Calculated properties

| Crystal | System | Functional | Remark | Gallium-71 quadrupolar coupling C_Q [MHz] |
|---|---|---|---|---|
| low-density a-InGaZnO₄ (ρ = 5.24 g/cm³) | Ga atom (bonded to 4 O; 3.68 Å from the defect) at an O vacancy holding one H (charge -1; as H on metal; the missing O was bonded to 2 In and 1 Zn; nearest metals In at 1.6 Å, In at 1.8 Å, Zn at 2.2 Å, Zn at 2.6 Å and In at 3.4 Å) | LAK on r2SCAN geometries | such values missed their lab check; a learned potential made the glass; metals trap two of the electrons, and in HSE06 such forms are almost never as stable as charge +1; the sign means little, as η is near 1 | -7.6 |